Calculated properties

RuNi5Si6 (Pmm2) / GGA-PBEsol / Debye temperature derived from elastic moduli 546.4 K
Ga7P3As3Sb (Imm2) / PET-OMAD-S (machine-learned potential) / Debye temperature derived from elastic moduli 322.9 K
dicobalt carbide (Pbcn), cell parameters taken from Co2N / GGA-PBEsol / Debye temperature derived from elastic moduli 563.9 K
CdHg2Zn2Se5 (R3m), R3m atomic arrangement with 12% mixed pairs / PET-MAD-S 1.6+D3(BJ) (machine-learned potential) / Debye temperature derived from elastic moduli 186.0 K
Ta2MoSi2C5 (P3m1), P3m1 atomic arrangement with 36% mixed pairs / PET-OMAD-S (machine-learned potential) / Debye temperature derived from elastic moduli 444.8 K
MgPb3Sn2Te6 (P3m1) / GGA-PBEsol / Debye temperature derived from elastic moduli 198.6 K
In4GaP4Sb (Imm2) / GGA-PBEsol / Debye temperature derived from elastic moduli 274.4 K
W5Al (C2/m) / HSE06 hybrid DFT / Debye temperature derived from elastic moduli 382.5 K
Cd6SSeTe4 (Cm) / GGA-PBEsol / Debye temperature derived from elastic moduli 141.3 K / mh* (harmonic average over directions) 0.248 m_e
inverse Heusler Fe2CoSi / GGA-PBEsol / Debye temperature derived from elastic moduli 552.5 K
Ag2CdPbS3Te (Cm) / r2SCAN meta-GGA / Debye temperature derived from elastic moduli 164.3 K
MgZn3Se4 (Cm) / GGA-PBEsol / Debye temperature derived from elastic moduli 256.7 K
IrPtSi2 (Pmc21) / GGA-PBEsol / Debye temperature derived from elastic moduli 387.5 K
MgCdHgS3 (C2221) / r2SCAN meta-GGA / Debye temperature derived from elastic moduli 217.8 K
Pb2ZrO2Se2 (I4/mmm) / GGA-PBEsol / Debye temperature derived from elastic moduli 292.9 K
SrAg2 (P6/mmm) / r2SCAN meta-GGA / Debye temperature derived from elastic moduli 183.3 K